First-principles data

Task: estimate the r²SCAN result for ordered ScSe0.25S0.75 [Cmmm, #65].
Answer: energy below which phonons contribute half of the electrical resistivity at 77 K 16 meV